[r²SCAN] Cd2TaScAs2 (#22): density of states within about 0.2 eV of the Fermi level = 0.711 states/eV per atom
[r²SCAN] B1 ZrN, biaxial ε∥ = +2.4%, (001) plane: density of states within about 0.2 eV of the Fermi level = 0.337 states/eV per atom, mean Fermi velocity = 9.986 10⁵ m/s, energy relative to the unstrained cell = 24.55 meV/atom, mean in-plane stress, positive in tension = 12.88 GPa
[GGA-PBE] ReTiS2Te2 (#187): density of states within about 0.2 eV of the Fermi level = 0.911 states/eV per atom
[WC] TaSrO3 (#221), lattice fixed to that of BaTaO3: density of states within about 0.2 eV of the Fermi level = 0.250 states/eV per atom
[rSCAN] PbSiGe2 (#156), lattice fixed to that of SnSiGe2: density of states within about 0.2 eV of the Fermi level = 0.083 states/eV per atom
[GGA-PBEsol] TaN (#194): density of states within about 0.2 eV of the Fermi level = 0.168 states/eV per atom
[r2SCAN+rVV10] Ti2S3Se (P3m1): density of states within about 0.2 eV of the Fermi level = 0.166 states/eV per atom
[r²SCAN] Na3SbAs2Cl2 (#42), at 6 GPa (remark: doubtful): density of states within about 0.2 eV of the Fermi level = 0.275 states/eV per atom
[PBE+rVV10L] Ag (#139): density of states within about 0.2 eV of the Fermi level = 0.269 states/eV per atom, mean Fermi velocity = 14.12 10⁵ m/s
[GGA-PBEsol] TaFeLaKO6 (#216): density of states within about 0.2 eV of the Fermi level = 0.177 states/eV per atom, spin polarisation near the Fermi level = 7.12 %, largest spin moment on one atom = 3.694 μB
[PW91] MoMnN2 (#187) (remark: not the ground state): density of states within about 0.2 eV of the Fermi level = 0.570 states/eV per atom, mean Fermi velocity = 1.632 10⁵ m/s, spin polarisation near the Fermi level = 47.44 %, largest spin moment on one atom = 2.844 μB
[SCAN] VZrSi2 (#166), lattice fixed to that of ZrTaSi2: density of states within about 0.2 eV of the Fermi level = 0.712 states/eV per atom, mean Fermi velocity = 3.058 10⁵ m/s
[GGA-PBEsol] Zr4CN3 (#65), (001) in-plane biaxial strain of +1.5%, no out-of-plane cell relaxation: density of states within about 0.2 eV of the Fermi level = 0.294 states/eV per atom
[GGA-PBEsol] Sn4Cu3Au (#12): density of states within about 0.2 eV of the Fermi level = 0.317 states/eV per atom
[GGA-PBE] Nb2ScKO6 (#123), at 15 GPa: density of states within about 0.2 eV of the Fermi level = 0.462 states/eV per atom
[r²SCAN] TiMoN (I-4m2), -0.8% biaxial strain in the (001) plane: density of states within about 0.2 eV of the Fermi level = 0.442 states/eV per atom, energy relative to the unstrained cell = 2.104 meV/atom, mean in-plane stress, positive in tension = -3.771 GPa